DFT results

Formula; Symmetry; System; Functional; Lattice heat conductivity [W/m-K]; κ_lat without phonon-isotope scattering [W/m-K]; Lattice thermal conductivity κ_L for 100 nm grains [W/m-K]; Lattice thermal diffusivity (D_lat) [mm²/s]; C_V per unit volume [MJ/(m³ K)]; Mode-heat-capacity-weighted average anharmonic linewidth as a percentage of frequency
monoclinic ZnBe2Se3; #9; 300 K; DFT-r2SCAN; 19; 21; 7.4; 10; 1.87; 0.55
hexagonal Na3Ca3AlSb4; #186; 300 K; r2SCAN+rVV10; 0.96; 0.96; 0.72; 0.72; 1.33; 4.0